Simulation summary

Formula  Space group  System  Functional  Result  experiment
PbFCl-type SrClF  -  -  r2SCAN, quasi-harmonic to first order  mean linear thermal expansion coefficient at 300 K from r2SCAN 21.4 ppm/K; r2SCAN-calculated mean Grüneisen constant at 300 K 1.73  -
Cl2 Co1 Se2  P2/m  -  HSE06+D3  cell volume per atom 20.9 Å³/atom  -
H2 Pd2 Rh1 Sc1  I-4m2  -  GGA-PBEsol  cell volume per atom 10.9 Å³/atom  -
F6 Mg2 Pb1  P-31m  -  r2SCAN+rVV10  cell volume per atom 13.7 Å³/atom  -
As1 Cu3 Ga4 Se6  R3  -  r²SCAN  cell volume per atom 21.9 Å³/atom  -
Ag3 C6 N6 Y1  R-3m  -  r²SCAN  theoretical energy gap 3.88 eV  -
TlCrSn2S6  P-31m  -  r2SCAN+rVV10  heat of formation -0.67 eV/atom  -
Be2 Tc1  P63/mmc  -  linear response in PBEsol  electron-phonon mass enhancement parameter λ 0.45  -
Ca1 Cl6 Te1  R-3  -  r2SCAN+rVV10  ρ 2.94 g/cm3; formation energy ΔE_cp relative to the most competing phases 55 meV atom⁻¹; cohesive energy 3.07 eV/atom  -
Pd2SCl2  I41/amd  -  r2SCAN+rVV10  theoretical E_P at the smallest direct gap 0.05 eV; theoretical blueshift of the optical absorption onset from the electronic band gap 0.29 eV  -
Ge1 Li1 Ni1 Ru1  P4/nmm  -  r²SCAN  heat of formation -0.25 eV/atom  -
TiP-type HfP  P63/mmc  -  phonons alone in r2SCAN, at 300 K  electron MFP at 300 K 9.6 nm  -
rock-salt TaC  Fm-3m  -  r2SCAN+rVV10  magnetic moment per atom 0.00 μB/atom  -
K2WSe4  Pnma  -  r2SCAN, of the electrons alone, at long wavelengths  birefringence 0.156; refractive index n 2.241  -
Hf1 Lu1 Sb1 Te1  R3m  -  GGA-PBEsol  cell volume per atom 25.1 Å³/atom  -
Cs3BiO4  Pnma  -  r2SCAN+rVV10  ρ 5.40 g/cm3; formation energy ΔE_cp relative to the most competing phases 20 meV atom⁻¹; cohesive energy 3.48 eV/atom  -
CsLiCl2  P4/nmm  -  r2SCAN+rVV10  minimum optical vibrational frequency 34 cm⁻¹; wavenumber of the lowest infrared-active vibration 72 cm⁻¹; width of the range with a negative dielectric constant within the 30–330 cm⁻¹ window 0 cm⁻¹  -
I1 N9 Rb4  Im-3  -  r2SCAN+rVV10  highest zone-centre vibrational wavenumber excluding the longitudinal-optical (LO) shift 2104 cm⁻¹; phonon frequency ω of the strongest Raman-active mode with 120 < ω < 400 cm⁻¹ 121 cm⁻¹; Raman scattering efficiency of the strongest peak in the 120–400 cm⁻¹ range 945.0 10⁻⁹ per cm and steradian; total Raman scattering efficiency in the 120–400 cm⁻¹ range (excluding LO modes) 974.8 10⁻⁹ per cm and steradian; Raman area ratio A_peak/A_total (strongest peak within 120–400 cm⁻¹ over full spectrum) 90 %  -
Pb1 Pd2 Y2  P4/mbm  wavelength: 633, thickness: 10  PBE, from the optical spectrum  intraband plasma frequency 4.15 eV  -
Be3 Mo1 Pd2 Ru2  P4/mmm  -  r²SCAN  cell volume per atom 11.9 Å³/atom  -
CaIr2Ge2  I4/mmm  -  r²SCAN  r2SCAN electron-phonon resistivity at 300 K in the lowest-resistivity direction 10.76 μΩ cm  -
C2 Mo1 Sc1  R3m  -  r²SCAN  cell volume per atom 11.3 Å³/atom  -
hexagonal K3Bi  P63/mmc  -  HSE  theoretical energy gap 0.54 eV  -
Br2 Cl1 Cs1  P2/m  -  r2SCAN+rVV10  ρ 3.75 g/cm3; formation energy ΔE_cp relative to the most competing phases 37 meV atom⁻¹; cohesive energy 2.45 eV/atom  -
Hg2 Mo1 O4  P2/c  -  r2SCAN+rVV10  heat of formation -1.35 eV/atom  -
Nb1 Ni3 Pt3 Sc1  P63/mmc  -  r²SCAN  ρ 13.23 g/cm3; cohesive energy 5.84 eV/atom; density of states at the Fermi level 0.28 per eV per atom  -
α-Hg3S2Cl2  -  -  HSE  theoretical energy gap 3.10 eV  band gap 2.56 eV (indirect)
(AsBr3)(BrCl)3  R3  -  rev-vdW-DF2  magnetic moment per atom 0.00 μB/atom  -
Hg1 P1 S1 Se2  P-1  -  r²SCAN  m_h* along the heaviest direction 1.72 mₑ; vertical energy spacing from the valence band edge to the next band below 0.51 eV; closest approach in energy of the next band to the lowest conduction band in the vicinity of the CBM 0.41 eV; minimum VB1–VB2 splitting over states near the VBM 0.26 eV; effective mass of holes in the lightest intralayer direction at the r2SCAN level 0.58 mₑ; in-plane hole mass anisotropy m*_max/m*_min at the r²SCAN level 2.8  -
B1 Ir1 Lu1 Ni1  C2  -  GGA-PBE  heat of formation -0.65 eV/atom  -
Br6 Cs2 Ge1 Sn1  R3m  -  r2SCAN+rVV10  ρ 4.30 g/cm3; formation energy ΔE_cp relative to the most competing phases 19 meV atom⁻¹; cohesive energy 3.09 eV/atom  -
P1 Pt1 Y2  P63/mmc  -  r²SCAN  ρ 7.15 g/cm3; density of states at the Fermi level 0.529 per eV per atom  -